At the DD-RSH-CAM level, S vacancy in Ag2ZnSiS4 (Pmn21) (site 2a at 0 0.39 0.85) shows a transition level above valence band (+2/0) of 0.81 eV, a transition level below conduction band (+2/0) of 2.25 eV, a transition level above valence band (0/-1) of 2.64 eV, a transition level below conduction band (0/-1) of 0.42 eV, a transition level above valence band (-1/-2) of 2.78 eV and a transition level below conduction band (-1/-2) of 0.28 eV.

At the r²SCAN with HSE06 band edges level, interstitial H in Cd2BeO3 (Cmc21) shows a transition level above valence band (+1/0) of 2.12 eV and a transition level below conduction band (+1/0) of 0.03 eV.